Simulation summary

## Co at the fcc Ir Σ9 (114)[1-10] symmetric tilt GB, Ir substitutional site, 2.7 Å off the boundary plane, 1 solute/1.25 nm²
DFT-r2SCAN results
remark: this method missed its lab check
ΔE_seg (bulk Ir substitutional reference, negative = exothermic segregation): -0.22 eV

## copper at the coincidence-lattice interface of iridium (111) with the oxygen-terminated (0001) face of α-quartz SiO₂, energetically preferred interstitial site, solute coverage of one atom per 0.83 nm², surface unit cells matched 13:4, relative rotation 13.9°, -0.4% and -0.4% strain on SiO₂
DFT-r2SCAN results
remark: not checked against measurements; an idealized interface, with no sites tried inside the SiO2; the partner has distorted; may depend strongly on the coverage
ΔE_seg (bulk Ir substitutional reference, negative = exothermic segregation): -1.00 eV